| compound | symmetry | system | functional | remark | result |
|---|---|---|---|---|---|
| SiMe2(NMe2)2 adsorbed on bare wurtzite ZnO(10-10) | - | coverage 0.75 per nm², intact | r²SCAN+rVV10 | not checked against measurements | energy of adsorption, negative when adsorption is favorable -2.15 eV |
| gaseous AsHCl2 | - | name: dichloroarsine | G0W0@ωB97X-D3(BJ)//ωB97X-D3(BJ) | not checked against measurements | vertical ionization energy from occupied level 7 (counted from the HOMO, degenerate levels as one) 20.2 eV; vertical ionization energy from occupied level 8 (counted from the HOMO, degenerate levels as one) 25.3 eV; vertical ionization energy from occupied level 9 (counted from the HOMO, degenerate levels as one) 26.3 eV |
| cubic Sc2O3 | Ia-3 | interstitial Ti, in the lowest form on its migration path | HSE06 hybrid DFT | not checked against measurements | relaxation volume (charge state +2, electron reservoir at the VBM) 11.0 Å3; relaxation volume at charge +2, Fermi level at the bottom of the conduction band 13.6 Å3 |
| homogeneous gas-phase protolytic reaction between GeH2F2 and HF producing GeHF3 and H2 | - | - | CCSD(T)//ωB97X-D3(BJ) | - | ΔH of reaction at 298 K -57.8 kJ mol⁻¹ |
| CH3C(CH2)NCCHN adsorbed on Co/Si-terminated CoSi2(110) | - | - | rev-vdW-DF2 | - | max. C-N bond length (adsorbate) 1.40 Å |
| zinc-blende indium(III) phosphide | - | rhodium atom occupying an indium lattice site (Rh_In) | DD-RSH-CAM | a charge may not be stable; unreliable, as a larger cell changes the relaxation energy greatly | Franck–Condon relaxation energy on electron trapping by the +1 charge state 0.29 eV |
| zirconium oxide (ZrO2) | P4_2/nmc | (100) face, tetragonal structure, 18.0 Å slab, relaxed in the 1×1 cell, cut between atomic planes 1.80 Å apart, with Zr and O outermost on both sides, for the O atom 1.83 Å below the outermost atom | r2SCAN meta-GGA | may depend on the slab's thickness | outward relaxation relative to the bulk-terminated position 0.14 Å; lateral displacement relative to the bulk-terminated position 0.55 Å; Bader effective charge Q -1.30 e; minimum O-Zr distance 2.023 Å |
| zinc-blende gallium(III) phosphide | - | tellurium–vacancy complex (Te_P–V_Ga), charge -1, spin 1/2, about Cs symmetry, nucleus: P with 4 Ga at 2.36 to 2.38 Å, 3.79 Å from the atom with the most spin, mean of 2 alike | HSE06 hybrid DFT | the isotropic part lacks core polarization | eigenvalue of A(³¹P) closest to zero 23.9 MHz; ³¹P A-tensor principal component of second-largest magnitude 24.9 MHz; ³¹P principal hyperfine coupling constant (largest in magnitude) 78.3 MHz |
| Hf–O bond-breaking step in the wet etching of HfO2 (modeled by the Hf(OH)3-OHf(OH)3 cluster) by aqueous HO2⁻ with retention of the etchant's O–O bond | - | 3 further explicit waters, etchant at 1 mol/L, a path on which the metal first binds the new group | ωB97M-V/SMD//B3LYP-D4 | this method missed its lab check; includes the metal's uptake of water; the metal may hold too few waters; forms with a further bridge, which can be much lower, were left out | electronic energy of the third transition state (hydrogen transfer) with respect to the separated reactants -227.9 kJ mol⁻¹ |
| amorphous GaZnO_x (Ga/Zn = 1/2) | - | Zn atom (bonded to 4 O; 2.46 Å from the defect) at interstitial H (charge +1; as a hydroxyl; nearest metals Zn at 2.5 Å, Zn at 2.5 Å, Zn at 2.5 Å, Zn at 2.8 Å and Zn at 2.8 Å) | r2SCAN meta-GGA | such values missed their lab check; a learned potential made the glass; the sign means little, as η is near 1 | ⁶⁷Zn C_Q -18.8 MHz; quadrupolar asymmetry parameter ηQ 0.93 |
| non-crystalline In–Ga–Zn oxide with [In]:[Ga]:[Zn] = 1:3:2 | - | O atom (of a hydroxyl; neighbours Ga at 2.01 Å (which has 5 O), Zn at 2.14 Å (4 O), In at 2.33 Å (6 O); H at 0.985 Å; 0.98 Å from the defect) at interstitial H (charge +1; as a hydroxyl; nearest metals Ga at 2.5 Å, Zn at 2.7 Å, In at 2.8 Å, Ga at 3.4 Å and Ga at 3.4 Å) | r²SCAN with half a core hole | such values missed their lab check; a learned potential made the glass | shift in the O K-edge absorption threshold with respect to the same atom without the defect 1.67 eV; O K-edge absorption centroid shift relative to the same atom without the defect 0.95 eV |
| H interstitial near the interface between Al2O3 and As-terminated GaAs(001) | - | 7.3 Å into the GaAs from interface 2, the lower As-terminated (001) face of GaAs against Al2O3, bonded to 1 As + 1 Ga at charge +1, bonded to 1 Ga at charge -1 | TASK | one site in one model; shallow levels aren't counted; its depth differs with its charge | energetically favoured charge state with EF at the top of the GaAs valence band 1 e; stable charge state for the Fermi level at the GaAs conduction band minimum -1 e |
| InSb:P (F-43m, N_P = 4.5×10²⁰ cm⁻³, 3.12% of Sb sites) | - | periodic array of neutral dopants, at the undoped r2SCAN+rVV10 lattice, no spin-orbit coupling | LAK on r²SCAN geometries | not checked against measurements | zone-folding-corrected conduction-band group velocity relative to the undoped band's, at the Fermi level that one electron per dopant would give 0.98; Bloch character of the unfolded conduction band at the filling level for one electron per dopant atom 98 %; P-derived fraction of the conduction band (CB) at the nominal Fermi level for one electron per impurity 2.5 %; site-projected conduction-band weight (replaced atom, before doping, at the level reached with one electron per dopant) 1.5 % |
| Lu2Ni2In | Cmmm | with the a axis shorter than b | r²SCAN + SOC | not checked against measurements | electron-phonon mass enhancement parameter λ 0.269; transport electron-phonon coupling constant λtr along a 0.278; b-axis transport EPC constant 0.254; transport electron-phonon coupling constant λtr along c 0.319; logarithmic average phonon frequency ω_log 12.4 meV |
| activated complex for boron diffusion into the (110) face of niobium | - | 1.6 B atoms/nm², between its most stable site on the surface and that up to 2.15 Å deep | rev-vdW-DF2 | - | frequency ν of the softer of the two B vibrations perpendicular to the diffusion path, host held fixed 521 cm-1; higher of the two B vibrational frequencies perpendicular to the path (host atoms fixed) 612 cm-1 |
| sulfur replacing one titanium atom 1.0 Å below the silicon-terminated (021) face of C49-TiSi2 | - | axes a < c < b, S relaxes off the site | rev-vdW-DF2 | this method missed its lab check on pure metals; the real surface would probably be partly covered by its own adatoms; metastable, as the impurity lies lower away from the site | ΔE for host + H2S(g) → host with S replacing one Ti + H2(g) + Ti(s) 1.83 eV |